formula; case; method; remark; result
the gas-phase dissociation CF2=CFCH=CH2 → CH2CHCCF2 + F; parent molecule: 1,1,2-trifluoro-1,3-butadiene; ωB97M-V//ωB97X-D3(BJ); not checked against measurements; bond dissociation energy at 0 K 4.84 eV
gaseous Ti(iPr)Cl2; name: dichloro(isopropyl)titanium; ωB97M-V//ωB97X-D3(BJ); not checked against measurements; adiabatic electron affinity (anion optimises to a rearranged structure) 1.51 eV
AlMe3 adsorbed on fluorinated wurtzite ZnO(10-10), with 11.9 F per nm²; non-dissociative adsorption, θ = 0.75 nm⁻²; ωB97M-V//r2SCAN+rVV10; "not checked against measurements; the surface is metastable, as it has a lower form; a bond of the surface opens"; adsorption energy with respect to half a free trimethylaluminium dimer -1.06 eV
gas-phase dissociative ionization e⁻ + MeCp → C6H6⁺ (SMILES CC1=CC=C[C]1) + H + 2 e⁻; parent molecule: methylcyclopentadienyl radical; B2GP-PLYP-D3(BJ)//ωB97X-D3(BJ); "not checked against measurements; a ground state's spin is unsure"; thermochemical onset at 0 K 12.83 eV